Compound & Space group & Method & Remark & Magnetic moment [μB per atom] \\
\hline
ZnSnAsP & I2$_{1}$2$_{1}$2$_{1}$, #24 & r2SCANh & - & 0.00 \\
LaWO$_{3}$ & Pnma, #62 & r2SCAN+U & - & 0.00 \\
LuRh & Pm-3m & r2SCAN meta-GGA & - & 0.00 \\
Ho$_{5}$Ni$_{3}$Be & Imm2, #44 & r2SCAN meta-GGA & 4f moments left out & 0.00 \\